{"formula": "cubic Sr2ZrTiO6", "sg": "Fm-3m", "xc": "rigid-ion Morse (force field)", "remark": "doubtful: the cell and its end members may not have kept one structure", "mixing energy relative to SrTiO3 and SrZrO3 in the Pm-3m structure [meV per atom]": -4.458}